## Mo2SCl2 [Cmcm, #63]
r²SCAN+rVV10 results
mean atomic volume: 21 A^3/atom

## Si51Se [R3, #146]
r²SCAN results
formation energy per atom: 0.0 eV/atom

## ZnBeS2 [P3m1, #156], P_S center
the study of a defect (r²SCAN+rVV10, against HSE06's band edges, with one trapped carrier's self-interaction removed) results
E_form (mid-gap Fermi level, growth conditions favoring the defect): 0.25 eV

## Pb2I3Br [P3m1, #156]
HSE06 results
theoretical electronic band gap: 3.0 eV

## YTaON2 [Ama2, #40]
r²SCAN results
formation energy per atom: -2.2 eV/atom

## 4H-SiC, doped with 10^17.9 cm⁻³ Al, grown at 1400 °C with anion share 1 and 10^−3 bar of hydrogen, annealed at 1250 °C
VASP (PBEsol with hybrid band edges) results
remark: hydrogen from H2 or its compound with the anion, whichever gives it the lower chemical potential
common logarithm of the number of holes per cubic centimeter: 15.82
base-10 logarithm of the compensating charge per cubic centimeter: 12.87
dopant supersaturation: -0.693 eV

## ThPa3As(001) surface [I4/mmm, #139]
r²SCAN results
E_surf: 0.9 J/m2

## Rb2Sn2O3 [P2_1, #4]
r²SCAN+rVV10 results
mass per unit volume: 4.45 g/cc
atomization energy per atom: 4.03 eV/atom

## Ti3P-type Ta3Si
r²SCAN results
magnetization M: 0.0 μB/atom

## Pr2Ni3As2P2 [P-4m2, #115]
r²SCAN results
mass per unit volume: 7.19 g/cc
signed distance to the hull of all other phases (positive above): 46 meV per atom
electronic DOS g(E_F): 0.40 per eV per atom

## NaAuF6 [R-3, #148]
DD-r²SCANH with spin-orbit coupling results
minimum direct energy gap less the fundamental gap with the dielectric-dependent hybrid DD-r²SCANH: 0.00 eV

## Si: silicon with 1 B and 1 P added, and 4 Si removed, structure a7f9a9
Our DFT code (PBEsol) results
energy relative to the starting structure: -0.58 eV